vitreous TiSi2O6, one Xe atom, at one cell's bottleneck, in a ring of 2 Ti, 5 Si and 7 O atoms, centred 1.53 Å from the nearest atom of the undisturbed glass, closest contact Xe to Ti 2.74 Å by r²SCAN+rVV10 (remark: a learned potential made the glass; bonds of the glass change) => hop length 4.4 Å, Δr_max of the glass atoms (initial to final state of the jump) 1.0 Å, barrier height of that single hop above the higher of its two minima, at coarser numerical settings 0.33 eV, barrier height of that single hop above the lower of its two minima, at coarser numerical settings 2.75 eV